Calculated properties

Within PBEsol, SrCaZn2Cl8 in I-4 is found to have a volume per atom of 24 Å^3/atom.